We ran r2SCAN ΔSCF on r2SCAN+rVV10 geometries on a C atom (in a molecule with no bond to the surface; bonded to H, N and C; one of 2 alike) of intact adsorbed pyridine on amorphous SiO2 with 4.1 OH per nm² (coverage 0.69 per nm²) (remark: not checked against measurements; one small patch, and a learned potential made the glass; the surface is metastable, as it has a lower form) and found that its core-level C 1s binding-energy shift (relative to C bonded to H, N and C in gaseous pyridine) is -0.03 eV, its initial-state part of the C 1s shift (relative to C bonded to H, N and C in gaseous pyridine) is 0.77 eV and its final-state (screening) part of the C 1s shift (relative to C bonded to H, N and C in gaseous pyridine) is -0.80 eV.